r2SCAN gives orthorhombic Ru2O5 (space group Pbcm, No. 57) a theoretical density of 6.31 g cm⁻³, a formation energy with respect to competing phases of 0 meV per atom, a cohesive energy of 4.86 eV per atom and a density of states at the Fermi energy of 0.05 per eV per atom.
r2SCAN predicts that tetragonal ScIrH3 (space group P4/mbm, No. 127) has a theoretical density of 8.91 g cm⁻³, a formation energy with respect to competing phases of 228 meV per atom, a cohesive energy of 4.06 eV per atom and a density of states at the Fermi energy of 0.39 per eV per atom.
r2SCAN predicts that cubic YMnNi4 (space group F-43m, No. 216) has a theoretical density of 7.70 g cm⁻³, a formation energy with respect to competing phases of 15 meV per atom, a cohesive energy of 4.64 eV per atom and a density of states at the Fermi energy of 0.82 per eV per atom.
r²SCAN+rVV10 gives PtO2(NO2)(NO3) (space group P312) a theoretical density of 4.51 g cm⁻³, a formation energy with respect to competing phases of 66 meV per atom and a cohesive energy of 3.85 eV per atom.